Relaxed structures from a DFT study of interstitial O near the interface of amorphous Al2O3 on amorphous In3GaZn2O8

They can include metastable forms and reference structures, such as a clean host or a free molecule. Learned potentials proposed many of the starting structures, and made any amorphous part.

A periodic cell (Al52Ga10In30O159Zn20), relaxed in r2SCAN:
271
Lattice="11 0 0 0 11 0 0 0 26.1985" pbc="T T T"
O 0.344 10.042 0.198
O 7.535 9.416 0.265
In 8.284 3.46 0.41
O 5.463 7.099 0.508
In 2.579 3.66 0.682
Zn 3.608 0.278 0.787
Zn 6.992 0.192 0.855
O 5.974 3.12 1.127
O 9.308 5.104 1.052
Ga 5.745 5.227 1.062
In 3.428 7.389 1.109
O 1.283 7.689 1.137
In 9.404 9.056 1.095
O 3.867 5.156 1.441
In 0.147 5.941 1.457
Zn 0.066 2.343 1.613
O 9.195 2.173 1.728
O 3.274 9.606 1.742
Zn 1.336 9.702 1.949
O 3.309 1.954 1.954
O 1.059 3.901 2.292
O 5.863 0.065 2.448
O 9.454 7.449 2.421
O 0.87 0.735 2.584
O 8.852 10.476 2.573
O 6.546 5.638 2.742
Zn 8.481 5.683 2.711
In 5.351 2.08 2.797
O 3.929 7.213 3.163
Zn 4.133 5.143 3.435
Ga 10.323 0.043 3.526
Ga 2.346 1.481 3.502
Zn 8.887 2.69 3.545
O 0.587 6.457 3.625
O 0.25 9.392 3.634
In 4.283 9.4 3.581
O 7.177 1.93 3.949
O 9.452 4.465 4.035
Ga 10.208 7.689 4.128
O 4.742 3.487 4.205
O 6.159 8.877 4.213
In 7.266 10.66 4.168
O 3.538 0.299 4.307
In 0.658 4.375 4.337
Zn 2.322 7.072 4.32
O 10.058 1.463 4.615
In 6.44 6.849 4.593
O 2.668 5.239 4.836
O 1.788 2.532 4.909
O 8.558 7.095 5.031
O 2.956 8.664 5.239
Zn 1.195 9.453 5.377
In 6.326 2.844 5.636
O 8.858 10.132 5.578
O 6.864 4.963 5.694
O 10.866 8.058 5.905
O 6.348 0.458 5.994
Zn 4.315 0.473 6.063
In 8.975 4.96 6.08
In 3.149 3.864 6.225
O 0.129 4.809 6.326
O 5.163 6.894 6.281
In 9.179 1.014 6.487
Zn 1.197 1.551 6.544
O 4.525 2.349 6.625
O 8.145 2.921 6.756
In 8.898 8.38 6.863
O 1.194 10.621 6.864
Zn 0.404 6.536 7.085
In 3.9 8.224 7.144
Zn 5.875 5.45 7.334
O 10.631 1.956 7.531
O 4.304 10.272 7.624
O 9.38 6.396 7.671
O 2.134 2.808 7.755
O 1.8 7.729 7.885
O 7.175 8.708 7.994
In 6.441 10.731 8.011
O 4.18 4.696 8.092
Ga 0.945 9.441 8.224
O 8.37 0.523 8.391
In 4.01 2.526 8.719
O 10.188 9.124 8.788
O 5.96 1.691 8.92
In 7.793 2.75 8.86
O 6.84 4.801 8.931
In 0.392 3.002 9.113
Zn 8.65 5.576 9.271
O 4.381 8.008 9.257
O 9.456 3.829 9.716
Zn 2.291 7.484 9.834
O 1.82 9.634 9.848
In 6.573 8.149 9.931
In 3.959 10.093 9.874
O 3.265 1.062 10.017
In 4.832 5.192 10.069
In 9.278 0.06 10.183
O 6.082 10.194 10.191
Ga 10.167 8.032 10.345
O 10.864 1.328 10.396
O 1.843 3.726 10.405
O 8.514 7.182 10.42
O 0.539 6.886 10.628
Zn 1.503 0.418 10.679
O 4.641 3.236 10.729
Zn 5.968 1.618 10.927
O 7.964 1.655 10.881
O 3.214 6.296 11.076
O 6.022 6.485 11.176
O 9.858 9.501 11.517
Ga 3.01 2.736 11.579
In 9.241 2.94 11.866
In 1.437 5.295 11.861
O 3.73 9.536 12.009
Zn 7.881 6.375 12.156
O 2.103 1.282 12.335
In 4.489 7.479 12.311
O 10.842 4.01 12.445
O 7.959 4.519 12.602
O 5.298 1.237 12.687
O 6.247 8.583 12.675
Zn 5.51 10.354 12.793
O 2.902 4.066 12.86
O 10.009 1.395 13.298
Ga 9.918 8.963 13.301
O 8.698 7.564 13.501
Ga 0.828 1.448 13.609
In 2.449 9.49 13.645
O 0.621 8.385 13.723
O 0.918 5.665 14.039
O 3.387 7.554 14.008
Ga 5.884 2.057 14.201
O 5.673 3.904 14.238
Al 10.954 4.23 14.174
Al 7.519 4.216 14.285
Zn 3.835 4.479 14.384
O 7.695 2.416 14.466
In 7.132 8.53 14.576
O 1.289 10.955 14.584
O 0.923 2.882 14.749
O 6.349 10.481 14.668
O 9.394 9.925 14.817
Al 0.746 7.105 14.948
O 9.435 4.501 15.049
In 9.14 1.083 15.216
O 7.266 5.716 15.343
O 3.054 9.416 15.723
O 5.235 1.593 15.929
O 4.031 5.792 15.894
Al 8.954 5.995 15.948
O 10.2 7.272 15.856
Al 3.628 7.665 15.85
O 5.606 7.707 15.925
O 1.909 6.922 16.23
Al 6.14 0.089 16.288
O 2.996 3.549 16.286
Al 9.754 8.975 16.313
Al 1.803 10.546 16.277
Al 5.751 5.877 16.378
Al 1.214 2.662 16.517
O 8.067 8.476 16.622
O 10.373 2.08 16.696
Al 2.356 5.219 16.683
O 7.824 0.412 16.798
O 2.051 1.164 16.883
Al 4.524 2.888 16.958
O 0.626 4.351 17.018
O 0.263 9.752 16.952
O 5.715 4.207 17.215
Al 9.756 3.614 17.372
O 5.478 9.878 17.381
O 8.866 5.199 17.531
Al 6.512 8.304 17.477
O 8.019 2.918 17.812
O 3.836 7.795 17.85
O 6.59 6.444 17.952
Al 7.242 4.489 18.106
O 2.564 10.295 18.234
Al 7.9 1.266 18.345
Al 4.066 9.45 18.333
O 2.518 5.344 18.439
O 4.187 2.064 18.461
Al 2.519 1.174 18.726
Al 0.807 9.679 18.698
O 1.409 2.622 18.784
Al 2.665 7.014 18.913
Al 1.068 4.421 19.071
O 6.445 0.651 19.158
O 10.18 3.545 19.168
O 1.289 8.049 19.163
O 6.782 8.597 19.234
O 10.125 9.157 19.301
O 9.3 0.951 19.387
O 0.005 5.812 19.437
Al 10.869 1.91 19.548
O 0.758 0.267 19.582
Al 7.18 6.867 19.674
O 7.465 4.798 19.858
Al 9.399 5.089 19.94
Al 10.621 7.492 19.907
Al 5.054 1.608 19.979
O 8.888 6.865 20.023
O 4.499 9.44 20.127
Al 6.349 10.071 20.262
Al 9.467 10.427 20.286
O 3.318 0.956 20.425
O 3.391 6.866 20.513
O 1.78 4.373 20.88
O 5.907 6.469 20.855
O 5.921 2.886 20.952
O 7.943 10.237 21.056
Al 4.785 7.842 21.24
O 0.427 1.986 21.278
Al 6.092 4.7 21.292
O 5.548 0.431 21.392
Al 0.935 0.279 21.537
O 2.03 9.878 21.536
Al 3.75 10.55 21.494
O 9.79 4.677 21.619
Al 2.917 5.545 21.571
O 0.088 7.481 21.633
O 10.381 10.484 21.781
O 6.098 8.841 21.975
Al 1.385 3.158 22.102
O 4.351 4.627 22.066
Al 6.465 1.767 22.312
Al 1.648 8.21 22.349
Al 0.071 5.781 22.515
O 3.58 8.35 22.554
Al 7.499 9.597 22.629
O 8.149 2.3 22.693
O 7.127 4.856 22.848
O 1.869 6.355 22.76
O 2.811 2.599 23.035
Al 8.795 4.113 22.981
O 0.598 4.096 23.332
O 3.964 10.989 23.307
O 1.1 0.59 23.421
O 8.893 8.863 23.439
Al 10.336 9.932 23.425
O 7.009 0.079 23.576
Al 4.176 3.636 23.602
O 5.589 2.487 23.723
O 9.748 5.882 23.756
O 4.952 6.5 23.83
Al 2.723 1.056 23.935
O 0.714 8.867 23.851
Al 8.536 1.484 24.247
Al 4.014 8.013 24.19
Al 6.495 5.664 24.301
Al 5.397 10.765 24.327
Al 9.136 7.353 24.406
O 9.837 0.289 24.531
O 9.338 3.333 24.601
O 4.524 5.245 24.563
O 7.427 7.114 24.79
O 5.326 9.06 24.793
Al 0.073 3.811 24.97
Al 0.56 0.568 25.296
O 2.737 7.997 25.339
O 3.936 3.098 25.386
O 2.363 0.573 25.567
Al 5.645 2.42 25.623
Al 0.943 8.396 25.614
O 7.463 1.723 25.663
O 6.768 4.683 25.722
O 10.182 7.779 25.751
Al 6.485 8.197 25.834
O 5.206 0.64 25.851
O 0.45 2.281 25.852
O 1.039 4.895 25.985

A periodic cell (Al52Ga10In30O159Zn20, charge +1, net moment 1 μB), relaxed in r2SCAN:
271
Lattice="11 0 0 0 11 0 0 0 26.1985" pbc="T T T"
O 0.343 10.037 0.208
O 7.533 9.409 0.277
In 8.303 3.452 0.397
O 5.471 7.091 0.534
In 2.579 3.655 0.681
Zn 6.979 0.189 0.832
Zn 3.607 0.269 0.78
O 5.969 3.118 1.136
O 9.305 5.096 1.072
Ga 5.745 5.213 1.068
In 3.432 7.378 1.116
In 9.409 9.06 1.085
O 1.287 7.685 1.152
In 0.142 5.941 1.448
O 3.865 5.149 1.455
Zn 0.077 2.334 1.611
O 9.206 2.169 1.733
O 3.272 9.603 1.749
O 3.313 1.945 1.96
Zn 1.334 9.691 1.953
O 1.068 3.888 2.305
O 5.87 0.057 2.447
O 9.437 7.456 2.424
O 0.874 0.73 2.607
O 8.861 10.478 2.574
Zn 8.474 5.684 2.715
In 5.348 2.075 2.797
O 6.538 5.623 2.762
O 3.924 7.207 3.183
Zn 4.11 5.13 3.442
Ga 10.327 0.034 3.533
Ga 2.357 1.473 3.505
Zn 8.895 2.683 3.541
O 0.573 6.448 3.632
O 0.25 9.382 3.645
In 4.264 9.395 3.584
O 7.179 1.931 3.95
O 9.455 4.454 4.047
Ga 10.197 7.688 4.12
In 7.263 10.635 4.122
O 4.721 3.474 4.226
O 3.574 0.312 4.315
In 0.651 4.373 4.338
Zn 2.306 7.07 4.321
O 6.125 8.884 4.27
In 6.414 6.839 4.585
O 10.057 1.444 4.651
O 1.785 2.516 4.922
O 2.647 5.232 4.855
O 8.54 7.066 5.029
O 2.921 8.678 5.245
Zn 1.16 9.448 5.403
O 8.858 10.07 5.526
In 6.332 2.853 5.631
O 6.853 4.946 5.712
O 10.854 8.026 5.906
O 6.453 0.493 6.026
Zn 4.379 0.464 6.053
In 8.964 4.976 6.069
In 3.155 3.833 6.214
O 5.13 6.854 6.266
In 9.046 0.951 6.428
O 0.126 4.758 6.362
Zn 1.156 1.55 6.519
O 4.536 2.33 6.64
O 8.185 2.928 6.759
In 8.892 8.352 6.853
O 1.028 10.654 6.874
Zn 0.401 6.515 7.09
In 3.896 8.215 7.123
Zn 5.858 5.438 7.342
O 10.539 2.087 7.453
O 4.329 10.258 7.594
O 9.381 6.378 7.674
O 2.098 2.758 7.762
O 1.785 7.737 7.872
O 7.17 8.696 7.966
In 6.455 10.722 8.033
O 4.161 4.662 8.092
Ga 0.916 9.441 8.239
O 8.402 0.526 8.382
In 4.019 2.508 8.723
O 10.167 9.106 8.793
O 5.985 1.689 8.93
In 7.804 2.755 8.865
O 6.838 4.794 8.93
In 0.417 3.106 9.132
O 4.396 7.982 9.222
Zn 8.645 5.575 9.28
O 9.472 3.827 9.719
Zn 2.274 7.486 9.822
O 1.844 9.608 9.832
In 6.576 8.12 9.896
In 3.988 10.045 9.867
O 3.345 1.016 10
O 10.981 1.205 10.01
In 4.802 5.199 10.068
In 9.293 0.059 10.193
O 6.113 10.168 10.18
O 1.878 3.783 10.405
O 8.506 7.182 10.419
Ga 10.157 8.032 10.355
Zn 1.582 0.423 10.626
O 0.522 6.876 10.615
O 4.639 3.238 10.73
Zn 5.964 1.591 10.921
O 7.997 1.656 10.873
O 3.202 6.319 11.072
O 6.008 6.488 11.159
O 9.873 9.514 11.517
Ga 3.021 2.795 11.605
In 1.424 5.333 11.881
In 9.148 2.985 11.95
O 3.741 9.535 12.007
Zn 7.851 6.436 12.173
O 2.056 1.343 12.264
In 4.493 7.472 12.323
O 10.835 3.984 12.424
O 7.905 4.572 12.596
O 5.306 1.233 12.68
O 6.247 8.567 12.696
Zn 5.509 10.344 12.815
O 2.907 4.114 12.877
O 10.009 1.369 13.238
Ga 9.922 8.991 13.311
O 8.704 7.595 13.504
Ga 0.823 1.457 13.59
In 2.456 9.476 13.646
O 0.621 8.398 13.722
O 0.88 5.689 14.009
O 3.384 7.543 14.011
Ga 5.894 2.059 14.194
O 5.672 3.903 14.248
Al 10.943 4.239 14.157
Al 7.502 4.248 14.289
O 7.719 2.431 14.387
Zn 3.84 4.491 14.416
In 7.131 8.534 14.598
O 1.323 10.978 14.558
O 0.913 2.891 14.727
O 6.354 10.493 14.668
O 9.408 9.95 14.826
Al 0.734 7.116 14.948
O 9.41 4.527 14.996
In 9.136 1.092 15.2
O 7.256 5.744 15.342
O 3.053 9.418 15.716
O 5.247 1.607 15.921
O 4.034 5.804 15.915
Al 8.954 6 15.939
O 10.191 7.286 15.856
Al 3.625 7.669 15.862
O 5.603 7.722 15.939
O 1.902 6.918 16.22
Al 6.139 0.098 16.292
O 2.998 3.559 16.273
Al 9.756 8.992 16.326
Al 1.81 10.558 16.27
Al 5.752 5.896 16.398
Al 1.208 2.671 16.5
O 8.064 8.506 16.628
O 10.364 2.096 16.668
Al 2.349 5.224 16.694
O 7.822 0.435 16.788
O 2.046 1.178 16.873
O 0.272 9.764 16.944
Al 4.53 2.901 16.954
O 0.622 4.354 17.003
O 5.723 4.218 17.215
Al 9.759 3.611 17.395
O 5.476 9.889 17.387
O 8.868 5.194 17.512
Al 6.514 8.32 17.49
O 8.023 2.922 17.823
O 3.829 7.805 17.854
O 6.6 6.457 17.959
Al 7.248 4.495 18.112
O 2.569 10.308 18.224
Al 7.904 1.268 18.348
Al 4.066 9.459 18.344
O 2.515 5.349 18.445
O 4.191 2.072 18.451
Al 2.522 1.183 18.721
Al 0.812 9.686 18.694
O 1.407 2.627 18.786
Al 2.668 7.019 18.923
Al 1.074 4.423 19.092
O 6.448 0.656 19.161
O 10.184 3.547 19.179
O 1.293 8.057 19.165
O 6.785 8.607 19.244
O 10.127 9.16 19.289
O 9.307 0.95 19.385
O 0.007 5.813 19.442
O 0.764 0.268 19.586
Al 10.875 1.91 19.561
Al 7.188 6.877 19.684
O 7.474 4.809 19.862
Al 10.628 7.498 19.91
Al 5.057 1.618 19.973
Al 9.403 5.096 19.959
O 8.895 6.872 20.032
O 4.502 9.448 20.135
Al 6.353 10.081 20.273
Al 9.471 10.425 20.285
O 3.329 0.964 20.417
O 3.396 6.868 20.519
O 5.92 2.902 20.943
O 1.788 4.373 20.886
O 5.914 6.48 20.866
O 7.95 10.239 21.063
Al 4.787 7.849 21.249
O 0.433 1.984 21.286
Al 6.094 4.712 21.299
O 5.557 0.447 21.4
Al 0.938 0.276 21.543
O 2.043 9.883 21.544
Al 3.757 10.565 21.494
O 9.796 4.674 21.631
Al 2.922 5.549 21.581
O 0.097 7.484 21.637
O 10.387 10.475 21.78
O 6.096 8.854 21.986
Al 1.393 3.155 22.107
O 4.356 4.634 22.078
Al 6.46 1.793 22.302
Al 1.656 8.21 22.355
Al 0.078 5.781 22.525
O 3.583 8.338 22.566
Al 7.51 9.591 22.634
O 8.148 2.293 22.697
O 1.872 6.354 22.769
O 7.133 4.852 22.854
O 2.819 2.593 23.036
Al 8.8 4.101 22.989
O 0.61 4.094 23.337
O 3.972 10.987 23.309
O 1.102 0.59 23.425
O 8.9 8.851 23.443
Al 10.342 9.921 23.423
O 7.031 0.067 23.601
Al 4.176 3.638 23.608
O 5.593 2.492 23.727
O 9.759 5.877 23.768
Al 2.728 1.051 23.939
O 4.96 6.492 23.86
O 0.723 8.865 23.86
Al 8.507 1.437 24.238
Al 4.016 8.004 24.201
Al 6.506 5.657 24.309
Al 5.404 10.755 24.327
Al 9.142 7.345 24.414
O 9.836 0.273 24.533
O 9.342 3.33 24.607
O 4.517 5.237 24.583
O 7.435 7.106 24.805
O 5.326 9.052 24.806
Al 0.076 3.804 24.969
Al 0.559 0.562 25.292
O 3.933 3.087 25.391
O 2.74 7.987 25.353
O 2.361 0.559 25.569
Al 5.646 2.422 25.625
Al 0.949 8.39 25.62
O 7.463 1.718 25.67
O 6.769 4.67 25.729
O 10.192 7.766 25.762
Al 6.486 8.187 25.844
O 5.208 0.636 25.852
O 0.457 2.275 25.856
O 1.036 4.886 25.995

A periodic cell (Al52Ga10In30O159Zn20), relaxed in r2SCAN:
271
Lattice="11 0 0 0 11 0 0 0 26.1985" pbc="T T T"
O 0.322 10.046 0.205
O 7.52 9.422 0.264
In 8.237 3.509 0.401
O 5.486 7.083 0.544
Zn 6.923 0.192 0.823
Zn 3.604 0.314 0.783
In 2.449 3.722 0.799
Ga 5.699 5.219 1.038
O 9.141 5.199 1.029
In 3.435 7.411 1.09
In 9.39 9.093 1.084
O 6.015 3.172 1.169
O 1.295 7.716 1.151
O 3.829 5.162 1.449
In 0.01 6.049 1.422
Zn 0.007 2.295 1.636
O 9.139 2.208 1.711
O 3.266 9.64 1.736
O 3.281 1.979 1.974
Zn 1.328 9.703 1.959
O 0.952 3.874 2.324
O 5.838 0.092 2.443
O 9.43 7.473 2.417
O 0.846 0.721 2.603
O 8.845 10.49 2.586
In 5.33 2.106 2.804
O 6.47 5.634 2.763
Zn 8.409 5.703 2.758
O 3.909 7.238 3.152
Zn 4.162 5.181 3.446
Ga 2.321 1.479 3.514
Zn 8.86 2.705 3.537
Ga 10.301 0.026 3.575
O 0.55 6.464 3.609
O 0.24 9.386 3.649
In 4.261 9.413 3.578
O 7.154 1.943 3.956
O 9.409 4.485 4.035
Ga 10.19 7.702 4.133
O 4.716 3.502 4.226
O 6.139 8.9 4.215
In 7.249 10.679 4.157
O 3.517 0.302 4.318
In 0.627 4.393 4.341
Zn 2.293 7.078 4.288
O 10.038 1.489 4.612
In 6.415 6.875 4.606
O 2.648 5.25 4.821
O 1.769 2.539 4.915
O 8.536 7.114 5.024
O 2.941 8.657 5.237
Zn 1.189 9.449 5.39
In 6.313 2.854 5.646
O 8.87 10.149 5.554
O 6.846 4.976 5.697
O 10.849 8.061 5.913
O 6.347 0.462 5.998
Zn 4.31 0.472 6.066
In 8.952 4.972 6.086
In 3.146 3.861 6.196
O 0.102 4.817 6.327
O 5.151 6.905 6.29
In 9.163 1.031 6.484
Zn 1.189 1.556 6.551
O 4.515 2.346 6.628
O 8.133 2.935 6.761
In 8.889 8.398 6.862
O 1.191 10.625 6.869
Zn 0.388 6.54 7.091
In 3.879 8.229 7.145
Zn 5.863 5.456 7.338
O 10.622 1.949 7.541
O 4.295 10.273 7.624
O 2.123 2.826 7.747
O 9.362 6.409 7.67
O 1.785 7.735 7.889
O 7.17 8.718 7.995
In 6.429 10.738 8.015
O 4.172 4.699 8.087
Ga 0.937 9.449 8.23
O 8.361 0.526 8.385
In 3.996 2.535 8.716
O 10.178 9.135 8.792
O 5.95 1.697 8.919
In 7.784 2.755 8.865
O 6.834 4.804 8.931
In 0.387 3.011 9.11
Zn 8.642 5.581 9.271
O 4.373 8.013 9.258
O 9.451 3.835 9.713
Zn 2.284 7.488 9.836
In 6.567 8.153 9.934
O 1.81 9.637 9.855
In 3.95 10.096 9.875
O 3.254 1.064 10.006
In 4.824 5.192 10.065
In 9.278 0.059 10.172
O 6.074 10.198 10.192
Ga 10.161 8.035 10.345
O 10.855 1.338 10.4
O 1.843 3.728 10.401
O 8.507 7.187 10.419
O 0.53 6.885 10.624
Zn 1.495 0.427 10.677
O 4.636 3.236 10.727
Zn 5.963 1.618 10.923
O 7.961 1.652 10.878
O 3.209 6.297 11.072
O 6.02 6.48 11.171
O 9.858 9.503 11.515
Ga 3.007 2.74 11.579
In 9.247 2.93 11.862
In 1.435 5.296 11.857
O 3.733 9.53 12.007
Zn 7.881 6.369 12.152
O 2.107 1.282 12.332
In 4.492 7.473 12.308
O 10.849 3.997 12.44
O 7.968 4.515 12.602
O 5.299 1.232 12.683
O 6.254 8.578 12.662
Zn 5.515 10.348 12.783
O 2.905 4.071 12.858
O 10.018 1.391 13.3
Ga 9.925 8.958 13.296
O 8.705 7.558 13.495
Ga 0.836 1.44 13.61
In 2.456 9.482 13.644
O 0.628 8.38 13.719
O 0.913 5.662 14.026
O 3.393 7.54 14.005
Ga 5.888 2.048 14.198
O 5.679 3.895 14.234
Al 10.962 4.22 14.167
Al 7.522 4.206 14.281
Zn 3.844 4.478 14.381
O 7.7 2.406 14.46
In 7.139 8.524 14.567
O 1.303 10.951 14.585
O 0.938 2.879 14.745
O 6.348 10.471 14.66
O 9.403 9.919 14.812
Al 0.756 7.098 14.943
O 9.449 4.484 15.054
In 9.145 1.074 15.214
O 7.277 5.703 15.34
O 3.064 9.403 15.715
Al 3.638 7.654 15.849
O 5.241 1.584 15.927
O 4.044 5.782 15.895
Al 8.966 5.984 15.944
O 10.21 7.261 15.851
O 5.617 7.698 15.918
O 1.919 6.907 16.223
Al 6.14 0.076 16.281
O 3.008 3.541 16.287
Al 9.765 8.966 16.305
Al 1.819 10.535 16.278
Al 5.765 5.871 16.377
Al 1.232 2.652 16.509
O 8.077 8.467 16.608
O 10.392 2.065 16.692
Al 2.373 5.211 16.689
O 7.825 0.397 16.787
O 2.068 1.155 16.882
O 0.275 9.739 16.943
Al 4.537 2.881 16.959
O 0.643 4.335 17.025
O 5.728 4.2 17.212
Al 9.77 3.6 17.359
O 5.481 9.865 17.377
O 8.881 5.186 17.526
Al 6.526 8.303 17.468
O 8.032 2.899 17.792
O 3.849 7.778 17.847
O 6.61 6.439 17.946
Al 7.261 4.472 18.092
O 2.576 10.275 18.223
Al 7.902 1.248 18.335
Al 4.079 9.43 18.345
O 2.534 5.333 18.447
O 4.202 2.059 18.462
Al 2.537 1.157 18.721
Al 0.817 9.655 18.686
O 1.422 2.603 18.797
Al 2.691 7.002 18.927
Al 1.08 4.404 19.063
O 6.455 0.633 19.158
O 10.186 3.525 19.158
O 1.303 8.03 19.156
O 6.825 8.603 19.218
O 10.132 9.132 19.287
O 9.306 0.922 19.367
O 0.017 5.792 19.43
Al 10.869 1.886 19.525
O 0.764 0.245 19.566
Al 7.199 6.879 19.659
O 7.487 4.754 19.846
Al 9.415 5.067 19.936
Al 10.638 7.473 19.903
Al 5.067 1.573 19.976
O 8.901 6.839 20.023
O 4.517 9.402 20.129
Al 6.354 10.036 20.281
Al 9.456 10.397 20.271
O 3.338 0.911 20.406
O 3.404 6.858 20.53
O 5.933 6.453 20.824
O 1.776 4.359 20.892
O 5.922 2.85 20.977
O 7.946 10.246 21.074
Al 6.145 4.686 21.244
O 0.397 1.951 21.271
Al 4.811 7.789 21.319
O 5.55 0.398 21.39
Al 0.918 0.244 21.494
O 2.025 9.867 21.532
Al 3.758 10.496 21.489
O 9.822 4.655 21.617
Al 2.903 5.551 21.578
O 0.105 7.469 21.625
O 10.374 10.448 21.761
O 4.363 4.622 21.977
O 6.134 8.828 21.964
Al 1.336 3.135 22.086
Al 6.49 1.697 22.317
Al 1.663 8.201 22.369
Al 0.086 5.781 22.514
O 3.577 8.364 22.565
O 8.152 2.301 22.703
Al 7.514 9.599 22.652
O 7.155 4.856 22.797
O 1.867 6.345 22.771
O 2.767 2.449 22.945
Al 8.803 4.12 22.972
Al 4.163 3.473 23.277
O 3.963 10.951 23.301
O 1.023 0.497 23.431
O 0.617 4.071 23.351
Al 10.375 9.972 23.433
O 8.912 8.884 23.483
O 6.99 0.094 23.573
O 5.533 2.429 23.698
O 9.77 5.885 23.749
O 5.018 6.526 23.848
Al 2.661 0.933 23.895
O 0.706 8.837 23.861
Al 6.473 5.731 24.202
Al 4.087 7.917 24.179
Al 8.549 1.515 24.262
Al 9.175 7.354 24.427
Al 5.38 10.779 24.356
O 9.815 0.305 24.563
O 9.329 3.354 24.608
O 3.845 4.336 24.794
O 5.329 9.083 24.834
O 7.495 7.056 24.867
Al 0.063 3.817 24.98
Al 0.533 0.573 25.334
O 2.764 7.996 25.329
O 3.862 3.02 25.545
O 6.496 4.541 25.534
O 2.343 0.557 25.556
O 7.454 1.769 25.646
Al 5.716 2.546 25.591
Al 0.976 8.395 25.617
O 5.197 0.73 25.849
O 10.215 7.746 25.795
Al 6.49 8.17 25.823
O 0.448 2.291 25.874
O 0.933 4.925 26.041
